First-principles data

the gas-phase dissociative electron attachment e⁻ + CHF2CF2CH2F → CHF2CF2CHF + H⁻, parent molecule: 1,1,2,2,3-pentafluoropropane by r2SCAN-D4//ωB97X-D3(BJ) (remark: not checked against measurements) → thermochemical threshold at 0 K 3.36 eV
gaseous SiF2I⁺, cation of: difluoroiodosilyl radical by ωB97M-V//ωB97X-D3(BJ) → ground state multiplicity M 1
elementary step AlH2(N(CH3)2)* → AlH2* + N(CH3)2* over the Al/Ir-terminated IrAl(110) slab by harmonic transition-state theory on rev-vdW-DF2 (remark: this method missed its lab check on barriers; a bond is so stretched that an adsorbate may be little more than its pieces) → log10(kf/s⁻¹) at 200 °C 1.1, log10(kf/s⁻¹) at 300 °C 2.9, log10(kf/s⁻¹) at 400 °C 4.1, log10 kb (s⁻¹ per site, unit coverages) at 300 °C 10.0
rutile SnO2 (P42/mnm), B on Sn's site, charge -1, B relaxed off the site, like an interstitial beside a vacancy, no free-carrier scattering, 1e20 defects/cm³, averaged over directions by r2SCAN + T-matrix and Boltzmann transport (remark: this method missed its lab check on dopants that give free carriers; the defect's scattering is probably a little low) → phonon thermal conductivity at 300 K with defect-induced force-constant changes but no mass difference 26.6 W/m·K
Si27C18O45H54 supercell representing low-k OSG (SiCOH) with 2 terminal methyls per 3 Si, reaction Si-CH3 + HF → Si-F + CH4 of one molecule with one Si-CH3 bond, scission of one 1.84 Å bond chosen for its low-energy product, with 3 O and 1 C around the attacked silicon and 3 H and 1 Si around the leaving carbon, whose other bonds lie 107°, 112° and 113° from it by r2SCAN on r2SCAN+rVV10 geometries (remark: not checked against measurements; the glass is a bond-switching model) → E(pre-reaction complex) − E(empty glass) − E(free molecule) -0.16 eV
bare (100)-oriented TiN surface, ordered monolayer of the alkyne C14H26 (R-C≡CH → RCC* + ½ H2, R = dodecyl), grafting density 4.48 molecules/nm², 2 per simulation cell by rev-vdW-DF2 (remark: not checked against measurements) → grafting energy per molecule from the vapour onto the ungrafted surface (favourable when negative) -1.26 eV, ΔE_rxn per unit area (vs uncoated surface + gas, negative if exothermic) -5.7 eV/nm², WF of the uncoated surface 3.19 eV
wurtzite ZnO (P63mc), Sb on Zn's site, charge +3 by PBEsol → on-site IFC of Sb (softest axis) 29.7 eV/Å², middle eigenvalue of the on-site force-constant matrix of Sb 35.7 eV/Å², on-site spring constant k_max of antimony in the direction of greatest stiffness 35.7 eV/Å²
the gas-phase dissociative electron attachment e⁻ + V(O)H3 → VH3⁻ + O by CCSD(T)//ωB97X-D3(BJ) (remark: not checked against measurements; some of this molecule's thresholds have a large triples correction) → thermochemical threshold at 0 K 5.16 eV
gaseous InMe2(OAc)⁺, doublet, cation of: (acetato)dimethylindium by ωB97X-D3(BJ) → shortest distance from the central indium atom to a ligand carbon atom 2.099 Å, largest In–C separation between centre and ligand 2.488 Å, distance from central In to ligand O 2.128 Å, carbon–indium–carbon angle 105 °, minimum C-In-O angle 94 °, ∠(C–In–O)_max 144 °
Ta-doped polar orthorhombic (Pca2_1) HfO2 with Ta on 12.5% of the cation sites and compensating vacancies on 3.12% of the cation sites, zero stress, single Hf27Ta4O64 SQS, homogeneous polarization switching via Pbcm, O ions crossing the cation planes by r2SCAN+rVV10 (remark: this method missed its lab check; real films switch at far lower fields) → intrinsic coercive field from max. dE/dP along the path, forward switching 19.8 MV/cm, backward intrinsic coercive field (maximum-slope estimate from the switching path) 21.8 MV/cm
ZnGaInO4 (P2/m), V_{O}-V_{Zn} complex, row-ordered Ga/Zn, q = +1, S = 1/2, O site coordinated by 2 Ga and 2 Zn (mean distance 1.99 Å), approximately C1 symmetry by r2SCAN on HSE06 geometries → total net spin on gallium atoms -0.01 electrons, total net spin on indium atoms -0.02 electrons, total net spin on oxygen atoms 1.00 electrons, total net spin on zinc atoms 0.03 electrons
gallium and tantalum co-doped ZrO2, antipolar orthorhombic phase (Pbca), at 3.12% and 3.12% of cation sites, respectively, no applied stress, one SQS realization with cell contents Zr30GaTaO64 by r2SCAN+rVV10 → mean atomic charge of Ga from Bader analysis 2.02 e, mean atomic charge of Zr from Bader analysis 2.69 e, mean atomic charge of Ta from Bader analysis 3.04 e, mean atomic charge of O from Bader analysis -1.34 e